IrCl(CO)₃(a) → Ir(CO)₃(a) + Cl(a) on the Ir(111) surface with a preadsorbed boron density of 21.3 atoms/nm², 1.03 nm² of surface per periodic cell by rev-vdW-DF2 (remark: this method missed its lab check on clean surfaces' barriers; the surface itself rearranges; an adsorbed state may be short-lived; the layer rearranges into a higher form than its reference, and a lower one may exist; the search may have missed a lower arrangement of the layer; no saddle, as the path falls straight to the products) -> Ea along the proposed path (from the adsorbed reactant) 0.08 eV
indium zinc oxide (amorphous, 1 In per 2 Zn), Zn atom (neighbours O at 1.98, 2.01 and 2.02 Å; H at 1.63 Å; nearest metal Zn at 2.68 Å; 1.63 Å from the defect) at an O vacancy holding one H (charge +1; as H on metal; the missing O was bonded to 3 Zn; nearest metals Zn at 1.7 Å, Zn at 1.8 Å, Zn at 2.7 Å, Zn at 2.9 Å and Zn at 3.2 Å) by r²SCAN (remark: such values missed their lab check; a learned potential made the glass) -> ⁶⁷Zn quadrupolar coupling constant C_Q 26.7 MHz, asymmetry parameter of the nuclear quadrupole interaction 0.31
otherwise clean AlN(10-10) surface, reaction H* + H* → H2(g) (recombinative desorption) at two top atoms that face each other across a trough (Al-H and N-H), cell cross-section 1.23 nm² parallel to the surface by r²SCAN+rVV10 -> ZPVE correction to the activation barrier -0.07 eV, zero-point correction to ΔE_rxn, to the separated products -0.20 eV
ZrSi2 (Cmcm), B trapped at a vacancy of Si, the lowest of the inequivalent Si sites, B next to 2 Si, including the vacancy's formation, B taken from B2H6 with release of H2, removed Si referred to the pure element by RPBE on rescaled r²SCAN geometries (remark: not checked against measurements) -> solution energy E_sol excluding zero-point energy 0.53 eV, heat of solution with the ZPE correction calculated in r2SCAN 0.17 eV
AlLuSi (Cmcm), single-crystalline, (100) top surface, in-plane current with I ⟂ [001], specularity parameter p = 0 at all surfaces by r²SCAN + a Boltzmann size-effect model (remark: not checked against measurements; its bulk resistivity comes from a calculation that missed its lab check) -> ρ_film (5 nm, 295 K) 68.4 μΩ-cm, ρ_film (10 nm, 295 K) 47.9 μΩ-cm, ρ_film (20 nm, 295 K) 36.6 μΩ-cm
Si(100)-(2×1) surface with every surface dimer terminated by one I per atom, etch step (*Si)2(*SiI)SiI + Br(g) → (*Si)2SiIBr + *SiI• (Br• breaking the Si-Si dimer bond), simulation cell with a 1.18 nm² cross-section parallel to the surface by HSE06-D3(BJ)//r²SCAN+rVV10 (remark: not checked against measurements; includes the strain of a crowded layer; without the halogen atom's spin-orbit coupling) -> E_ads of the reactant prior to reaction (more negative = stronger binding) -0.67 eV
missing O atom near the interface of amorphous ZrO₂ with amorphous SiO₂, site with 1 Si and 2 Zr neighbors in amorphous SiO₂, 0.3 Å away from interface 2, electron chemical potential at the a-ZrO₂ VBM, with respect to O₂ molecules by HISS (remark: one site in one model; includes a wider rearrangement of the stack; not checked against measurements) -> E^f (q = +2) -3.50 eV
Si dangling bond back-bonded to three O atoms near the interface of SiO₂ on Si₀.₇₅Ge₀.₂₅(110) strained to Si, 4.3 Å into the amorphous SiO2 from interface 2, total charge 0, reaction: Si• + H2S → Si-SH + H by r²SCAN+rVV10 (remark: one path at one site in one model; the bonds that change differ from those named; an end point may not be fully relaxed; may include a change elsewhere in the stack; only one step of a longer route, starting from an intermediate; not checked against measurements) -> reverse reaction barrier 0.34 eV
polar orthorhombic HfO₂ (Pca2₁), F_O–Y_Hf complex, charge +1, spin 1/2, on the O site with 3 Hf at a mean 2.10 Å, about C1 symmetry, nucleus: F with 2 Hf at 2.18 to 2.23 Å, 1 Y at 2.20 Å and 1 O at 2.40 Å, part of the defect, 3.16 Å from the atom with the most spin by HSE (remark: the electron may be partly the host's own; in a test radical the isotropic part was over 25% off the all-electron value) -> Fermi contact hyperfine constant for ¹⁹F -0.93 MHz, anisotropic hf coupling A_aniso of ¹⁹F (A∥ = A_iso + 2A_aniso) 1.53 MHz
the reaction CH3NCHC(CH2)O* → CH3NCH* + CH2CO* on Ni/Si-terminated NiSi(010) (axes b < a < c) by harmonic transition-state theory on RPBE//rev-vdW-DF2 -> log10 k_fwd (s⁻¹) at 200 °C 1.4, log10 k_fwd (s⁻¹) at 300 °C 3.5, log10 k_fwd (s⁻¹) at 400 °C 5.0, log10 of the reverse rate coefficient in s⁻¹ per surface site at 300 °C, for unit coverages of the reacting species 1.7
the aqueous cleavage of the Si-Si bond of SiH(OSiH3)2-SiH3 (a cluster model of silicon's native oxide) by HF2⁻ with NH4⁺, 3 further explicit waters, etchant at 1 mol/L, its parts already together, associative path by B3LYP-D4/C-PCM (remark: this method missed its lab check; B3LYP-D4 and ωB97M-V disagree, so the saddle may be misplaced) -> ΔG at 25 °C from the lower to the upper of the two points defining the ωB97M-V barrier 103.7 kJ mol⁻¹
W migration in bulk Rh by r²SCAN (remark: this method missed its lab check) -> migration energy of the W–vacancy pair on Rh sites 2.44 eV